Simulation summary

C replacing N in BN in F-43m, no. 216 was studied in r2SCAN, against HSE06's band edges, where its depth of the deepest C level equals 1.45 eV and its defect acceptor level above the valence band edge equals 1.45 eV. K2GeAs2 in Ibam was studied in r2SCAN+rVV10, where its total magnetic moment per atom equals 0.00 μB/atom. Ba₂SiSe₄ in P2₁/m, no. 11 was studied in r2SCAN+rVV10, where its elongation of the equilibrium morphology equals 1.05, its flatness of the equilibrium crystal shape equals 1.12, its area fraction of the dominant facet family in the Wulff shape equals 40 %, its Wulff-shape surface energy Σγ_hkl A_hkl/ΣA_hkl equals 0.41 J m-2, its E_f of a 5 nm nanoparticle equals -1.614 eV/atom and its sphericity (Wulff construction) equals 0.88. The (01-13) surface of Hf2N in P-3m1 was studied in r2SCAN, where its WF equals 3.59 eV.